DFT results

We ran PBEsol on the (11-20) surface of CoPt2Cu [R3m] (4.0 Å film) and found that its surface energy is 2.32 J/m2.
We ran r²SCAN on Fe substituting for Cu in YZrCu4Si4 [P4/mmm] (12.5% Fe) and found that its density of states within about 0.4 eV of the Fermi level is 0.256 states/eV per atom, its spin polarisation near the Fermi level is -8.34 % and its largest spin moment on one atom is 1.822 μB.
We ran PBEsol on the point defect C_N (next to 5 Ta) in Ta5MoN6 [No. 157] (1 in every 18 substituted) and found that its density of states within about 0.4 eV of the Fermi level is 0.231 states/eV per atom.
When a (110)-oriented surface of Ti3Nb2Ru5 [No. 10] (film 5.6 angstroms in thickness) is calculated with HISS, the work function is 3.71 eV.
We ran r²SCAN+rVV10 on a (001)-oriented surface of Pb3Sn2Se5 [No. 71] (film 10.7 angstroms in thickness) and found that its electron affinity is 4.77 eV.
We ran LDA on a (010)-oriented surface of ordered Si0.5Ge0.5 [No. 58] (11.8 Å film with H-terminated surfaces) and found that its computed band gap is 1.02 eV. Experimentally, Si0.5Ge0.5 (alloy, amorphous) has an optical gap of 1.45 eV (film, hydrogenated a-Si,Ge:H, about 50 at.% Ge, glow discharge, Tauc plot).
We ran HSE06 on a (11-20)-oriented surface of BaLaPd2P2 [No. 164] (film 10.5 angstroms in thickness) (remark: doubtful: it includes the strain energy of another functional's geometry) and found that its surface energy is 1.10 J/m2.
We ran r²SCAN on CdSnPAs [No. 24] and found that its hole mass (harmonic mean over directions) is 0.080 m_e, its shear modulus (Hill average) is 28.49 GPa, its Young's modulus (Hill average) is 73.77 GPa, its Poisson's ratio (Hill average) is 0.294, its longitudinal speed of sound in a polycrystal is 4.335 km/s and its transverse speed of sound in a polycrystal is 2.340 km/s.
When Be12Mo [No. 139] is calculated with mBEEF, the density of states within about 0.4 eV of the Fermi level is 0.154 states/eV per atom.
We ran LDA on the point defect Mn_Mg in orthorhombic MgSiN2 (1 in every 8 substituted) (remark: doubtful: it includes the strain energy of another functional's geometry) and found that its substitution energy is 2.09 eV.
We ran r²SCAN on the point defect Br_Cl in Rb2AgCrCl6 [No. 148] (1 in every 18 substituted) and found that its computed widest gap near the Fermi level is 1.724 eV and its computed gap between filled and empty levels is 1.724 eV.
We ran HSE06 on the point defect V_Sn (q = 0) in La3Rh2PtSn3 [No. 157] (27-atom supercell, referenced to the pure elements) (remark: doubtful: it includes the strain energy of another functional's geometry) and found that its defect formation energy is 2.36 eV.
We ran PBEsol+SOC on Y3CTe [Cmcm] and found that its density of states within about 0.4 eV of the Fermi level is 0.784 states/eV per atom.
We ran HISS+SOC on VW3CN3 [No. 156] and found that its density of states within about 0.4 eV of the Fermi level is 0.317 states/eV per atom.
We ran r²SCAN on a (001) slab of Ti2NbGe6 (~14 Å slab cut parallel to {0001} of the hexagonal parent structure, with Zr occupying the outermost Ti sites) and found that its work function is 3.53 eV.
When the point defect Ni_Mo (q = 0) (6-fold site) in Mo9NiSi6 [No. 5] (32-atom supercell, referenced to the pure elements) is calculated with optPBE-vdW (remark: doubtful: it includes the strain energy of another functional's geometry), the defect formation energy is -1.05 eV.